PBE+D3(BJ) run on HfSeTe (P3m1, No. 156) finished: length of lattice vector a = 3.793 Å, unit-cell edge length c = 6.375 Å, volumetric mass density = 8.052 g/cm3, ⟨dNN⟩ = 2.732 Å, minimum distance from Te to its nearest neighbors = 2.880 Å, largest Te–ligand distance in the first coordination shell = 2.880 Å
DFT (PBE) run on FeMnTi2 (P4/mmm, No. 123), ε_biax = +0.75% in the (001) plane finished: length of lattice vector a = 2.989 Å, unit-cell edge length c = 5.922 Å, volumetric mass density = 6.480 g/cm3, ⟨dNN⟩ = 2.581 Å, minimum distance from Fe to its nearest neighbors = 2.581 Å, largest Fe–ligand distance in the first coordination shell = 2.581 Å
DFT (PBE) run on Mn3Sc2Si (P63/mmc, No. 194) finished: length of lattice vector a = 4.918 Å, unit-cell edge length c = 8.092 Å
DFT (PBEsol) run on SiO2 (Ima2), +1% biaxial strain in the (001) plane (remark: doubtful) finished: length of lattice vector a = 10.09 Å, length of lattice vector b = 8.602 Å, unit-cell edge length c = 5.119 Å